First-principles data

We ran rev-vdW-DF2//r2SCAN+rVV10 on the reaction Hf(NMe2)4 → Hf(NMe2)3* + NMe2* (Hf(NMe2)4 = tetrakis(dimethylamido)hafnium) at a full inhibitor layer of 1,3-dimethylimidazol-2-ylidene (bound by IMe → C5H7N2* + ½ H2; 3.4 per nm²) on clean W(110) (1.48 nm² of surface per supercell) (remark: not checked against measurements) and found that its TS energy relative to separated reactants is 2.25 eV, its barrier height measured from the adsorbed state is 2.83 eV, its shift of the transition-state energy by the inhibitor, inhibited less uninhibited surface, each at its best site is 5.25 eV and its reaction energy to the adsorbed products, relative to the separated reactants is 1.85 eV.
When the reaction Si-N + H2O → Si-OH + H-N of one molecule with one Si-N bond in Si-rich hydrogenated amorphous silicon nitride (a-SiN:H, 13 at.% H, Si52N56H16 supercell) (cleavage of one typical 1.75 Å bond between the attacked Si (bonded to 1 H, 3 N) and N (bonded to 3 Si, at 108° and 125° to the cleaved bond)) is calculated with PBE0-D3(BJ) on r2SCAN+rVV10 geometries (remark: barely checked against measurements; the glass is a bond-switching model; probably about 0.2 eV too low, to judge by coupled cluster on molecules; the attacked bond doesn't fully break), the transition state energy ETS (referenced to the free gas and pristine glass) is 1.32 eV.
When the reaction O-H* + MoO2Cl2 → O-MoO2Cl* + HCl at a full inhibitor layer of 1,3-dimethylimidazol-2-ylidene (bound by IMe + H* → C5H9N2*; 0.7 per nm²) on amorphous SiO2 surface with an OH density of 4.1 nm⁻² (1.45 nm² of surface per supercell) is calculated with optB88-vdW//r2SCAN+rVV10 (remark: not checked against measurements; one patch of a glass that a learned potential made; the slab has a lower form), the TS energy relative to separated reactants is -0.28 eV, the barrier height measured from the adsorbed state is 1.14 eV and the reaction energy to the adsorbed products, relative to the separated reactants is -0.43 eV.
When the reaction Hf(NO3)4 → Hf(NO3)3* + NO3* on amorphous Al2O3 surface with an OH density of 7.2 nm⁻² (1.11 nm² of surface per supercell) is calculated with HSE06-D3(BJ)//r2SCAN+rVV10 (remark: r2SCAN+rVV10 missed its lab check on barriers; a lower path may exist; one patch of a glass that a learned potential made; other bonds change too; the slab has a lower form), the TS energy relative to separated reactants is -0.52 eV.
We ran HSE06-D3(BJ)//r2SCAN+rVV10 on the etch step (*Ge)SiCl3 + Cl(g) → *Ge• + SiCl4(g) (Cl• breaking the last Si-Ge back bond, from the Si side; once the site has reacted with 2 Cl2; Ge in place of three of the site's Si neighbours) on (2×1)-reconstructed Si(100) carrying one Cl on every dimer atom (periodic surface cell, 1.18 nm² in area) (remark: this method missed its lab check on barriers; a lower path may exist; includes the strain of a crowded layer; semilocal DFT tends to lower or remove radicals' barriers; without the halogen atom's spin-orbit coupling) and found that its TS energy relative to separated reactants is 0.35 eV.
When the reaction [C2H5S]* + MoO2Cl2 → Cl* + [C2H5S]MoO2Cl* at a full inhibitor layer of ethanethiol (bound by EtSH → C2H5S* + ½ H2; 5.9 per nm²) on clean Mo(110) (1.54 nm² of surface per supercell) is calculated with optB88-vdW//r2SCAN+rVV10 (remark: not checked against measurements; from a constrained structure, not a true saddle; its electronic state is in doubt; the top may be a constrained point on the way into the layer), the TS energy relative to separated reactants is 0.10 eV.
When the reaction [C6H4N3]* + HfCp(NMe2)3 → NMe2* + [C6H4N3]Hf(C5H5)(NMe2)2 (HfCp(NMe2)3 = (cyclopentadienyl)tris(dimethylamido)hafnium) at a full inhibitor layer of benzotriazole (bound by benzotriazole + NH2* → C6H4N3* + NH3; 3.4 per nm²) on amorphous Si3N4 with 4.3 NH2 and 4.3 NH per nm² (1.16 nm² cell) is calculated with optB88-vdW//r2SCAN+rVV10 (remark: not checked against measurements; from a constrained structure, not a true saddle; its edge-sharing tetrahedra may be unusually reactive; one patch of a glass that a learned potential made; the slab has a lower form), the TS energy relative to separated reactants is 3.98 eV and the barrier height measured from the adsorbed state is 4.98 eV.
We ran r2SCAN+rVV10 on the reaction Ru(chd)(CO)3 → C9H7O3Ru* + H* (by C-H scission, on the surface's metal atoms; Ru(chd)(CO)3 = tricarbonyl(1,3-cyclohexadiene)ruthenium) at a full inhibitor layer of acetic acid (bound by AcOH → C2H3O2* + ½ H2; 5.6 per nm²) on bare TiN(100) (1.78 nm² cell) (remark: not checked against measurements; from a constrained structure, not a true saddle) and found that its TS energy relative to separated reactants is 3.49 eV and its shift of the transition-state energy by the inhibitor, inhibited less uninhibited surface, each at its best site is 3.84 eV.
We ran r2SCAN+rVV10 on the reaction H2O(g) → OH* + H* (dissociative adsorption) at neighbouring atoms of two dimers in one row (bare Ge and bare Ge) on unpassivated, adsorbate-free Si(001) surface, 2×1 (slab model with a 2.36 nm² lateral cell) (remark: this method missed its lab check on barriers; a state with two lone dangling bonds may have a lower, spin-polarized form) and found that its transition state energy with respect to the isolated reactants is 0.11 eV and its backward reaction barrier is 1.30 eV.
We ran HSE06-D3(BJ)//r2SCAN+rVV10 on the reaction O-H* + Ru(EtCp)2 → O-Ru(EtCp)* + EtCpH (Ru(EtCp)2 = bis(ethylcyclopentadienyl)ruthenium) at a full inhibitor layer of acetylacetone (enol) (bound by Hacac + OH* → C5H7O2* + H2O; 3.3 per nm²) on amorphous HfO2 surface with an OH density of 6.7 nm⁻² (1.19 nm² of surface per supercell) (remark: not checked against measurements; a higher saddle may lie on the way; a surface atom is drawn up, over an unknown barrier; an unconfirmed saddle; one patch of a glass that a learned potential made) and found that its TS energy relative to separated reactants is 3.86 eV and its shift of the transition-state energy by the inhibitor, inhibited less uninhibited surface, each at its best site is 3.13 eV.
When the reaction HfCl4 → HfCl3* + Cl* at a full inhibitor layer of ethanol (bound by EtOH → C2H5O* + ½ H2; 5.4 per nm²), less one molecule per cell, on clean Co(0001) (1.47 nm² of surface per supercell) is calculated with optB88-vdW//r2SCAN+rVV10 (remark: not checked against measurements; the inhibitors move aside, over an unknown barrier; the reference layer relaxed to a lower form; the top may be a constrained point on the way into the layer), the TS energy relative to separated reactants is 0.03 eV and the shift of the transition-state energy by the inhibitor, inhibited less uninhibited surface, each at its best site is 1.78 eV.
When the reaction CCTBA → Co2(CO)5(C6H10)* + CO* (CCTBA = dicobalt hexacarbonyl tert-butylacetylene) on bare Ru(0001) (1.01 nm² cell) is calculated with optB88-vdW//r2SCAN+rVV10 (remark: r2SCAN+rVV10 missed its lab check on barriers; a lower path may exist), the TS energy relative to separated reactants is -5.48 eV.
We ran r2SCAN+rVV10 on the reaction Ru(tmm)(CO)3 → Ru(tmm)(CO)2* + CO* (Ru(tmm)(CO)3 = tricarbonyl(trimethylenemethane)ruthenium) at a full inhibitor layer of aniline (bound by aniline → aniline*; 1.8 per nm²), less one molecule per cell, on clean Pt(111) (1.67 nm² of surface per supercell) (remark: not checked against measurements) and found that its TS energy relative to separated reactants is -3.72 eV, its barrier height measured from the adsorbed state is 0.24 eV, its shift of the transition-state energy by the inhibitor, inhibited less uninhibited surface, each at its best site is -0.03 eV and its reaction energy to the adsorbed products, relative to the separated reactants is -4.17 eV.
We ran r2SCAN+rVV10 on the reaction MoO2Cl2 → MoO2Cl* + Cl* at a full inhibitor layer of acetylacetone (enol) (bound by Hacac → C5H7O2* + ½ H2; 2.7 per nm²), less one molecule per cell, on clean Cu(111) (1.48 nm² of surface per supercell) (remark: not checked against measurements; from a constrained structure, not a true saddle; the inhibitors move aside, over an unknown barrier) and found that its TS energy relative to separated reactants is -2.01 eV and its shift of the transition-state energy by the inhibitor, inhibited less uninhibited surface, each at its best site is -0.65 eV.
We ran rev-vdW-DF2//r2SCAN+rVV10 on the reaction [C4H9S]* + MoCl5 → Cl* + [C4H9S]MoCl4 at a full inhibitor layer of butanethiol (bound by BuSH + OH* → C4H9S* + H2O; 5.6 per nm²) on Cu2O(100) with bridging OH at an areal density of 5.6/nm², standing in for copper's native oxide (1.43 nm² of surface per supercell) (remark: not checked against measurements; a higher saddle may lie on the way; a surface atom is drawn up, over an unknown barrier; from a constrained structure, not a true saddle; includes a rearrangement of the surface; the top may be a constrained point on the way into the layer) and found that its TS energy relative to separated reactants is 2.21 eV.
When the reaction O-H* + MoCl5 → O-MoCl4* + HCl at a full inhibitor layer of aniline (bound by aniline + OH* → C6H6N* + H2O; 2.7 per nm²), less one molecule per cell, on a-MoO3 surface (4.1 OH nm⁻²) representing the native oxide of molybdenum (1.46 nm² of surface per supercell) is calculated with r2SCAN+rVV10 (remark: not checked against measurements; from a constrained structure, not a true saddle; one patch of a glass that a learned potential made; the constraint may raise the top), the TS energy relative to separated reactants is -0.81 eV, the barrier height measured from the adsorbed state is 1.06 eV and the shift of the transition-state energy by the inhibitor, inhibited less uninhibited surface, each at its best site is -0.51 eV.